DFT results

When an O atom (bonded to 2 In and 2 Zn; 2.68 Å from the defect) at an O vacancy holding one H (charge +1; as H on metal; the missing O was bonded to 3 In and 1 Ga; nearest metals Ga at 1.9 Å, In at 2.3 Å, In at 2.4 Å, In at 2.5 Å and In at 3.0 Å) in InGaZnO4 in a low-density amorphous state at 5.53 g/cm³ is calculated with LAK on r²SCAN geometries (remark: such values missed their lab check; a learned potential made the glass), the electric quadrupole coupling constant C_Q of the O-17 nucleus is -1.60 MHz.